Calculated properties

* electron-attachment-induced fragmentation of vapor-phase BrF3 into BrF2⁻ and neutral F: PBE0-D3(BJ)//ωB97X-D3(BJ) (remark: not checked against measurements) 0 K thermochemical limit for the reaction -2.13 eV